Simulation summary

BeBr4Li2 [I-42m, no. 121] | HSEsol | volume: 25.6 Å³/atom
AlAsHNa [P63mc, no. 186] | PET-MAD-S 1.6 (machine-learned potential) | shear modulus (Hill average): 26.97 GPa | Young's modulus (Hill average): 64.92 GPa | elastic constant C11: 103.0 GPa | elastic constant C12: 26.56 GPa | elastic constant C13: 15.13 GPa | elastic constant C33: 42.54 GPa